Crystal & Symmetry & System & Method & Remark & Result & measured \\
\hline
CdCrO$_{2}$ & P4/mmm & - & rev-vdW-DF2 & not the ground state & volume 12.1 Å³/atom & - \\
W$_{3}$TaS$_{8}$ & P$\bar{6}$m2 & - & GFN1-xTB (tight binding) & - & volume 17.0 Å³/atom & - \\
Sr2MgMn2F10 & C2/m & - & r²SCAN & - & net moment 0.00 μB/atom & - \\
ScGa2Al3N6 & P3m1 & - & r²SCAN & - & calculated band gap 3.20 eV & - \\
MgZnO2 & P3m1 & - & HSE06@PBE & - & calculated band gap 3.59 eV & Mg0.5Zn0.5O (alloy): band gap = 4.5 eV (film) \\
Sc2In3AlN6 & Pmm2 & at 4 GPa & GGA-PBEsol & - & hole mass (harmonic mean over directions) 0.472 m_e & - \\
ordered In$_{0.5}$Al$_{0.5}$P & P$\bar{4}$m2 & -1% strain applied along the [001] axis & HSE & - & calculated band gap 2.35 eV & In0.5Al0.5P (alloy, F-43m): smallest direct gap = 2.61 eV (film, 6e+17 carriers per cm³, p-type cladding layer in laser structure, photoreflectance) \\
InGa3B4O12 & R32 & -0.8% biaxial strain in the (0001) plane & GGA-PBE & - & lattice constant a 9.445 Å; lattice constant c 7.518 Å; density 4.797 g/cm³; mean distance to the nearest neighbour 1.511 Å; shortest distance from O to its first shell of neighbours 1.366 Å; longest distance from O to its first shell of neighbours 1.387 Å & - \\